Simulation summary

Calculations on interstitial Ti in a-SiCN:H with 21 at.% H (charge 0, mean over cells' lowest sites) with r²SCAN (remark: this method missed its lab check; the glass is a bond-switching model; the guest binds to a flaw of the glass in some cells) yield a d_min(Ti–X), X = any neighbouring atom of 1.82 Å.
Calculations on interstitial Ti in a-SiCN:H with 39 at.% H (charge +1, mean over cells' lowest sites) with r²SCAN (remark: this method missed its lab check; the glass is a bond-switching model) yield a d_min(Ti–X), X = any neighbouring atom of 1.85 Å.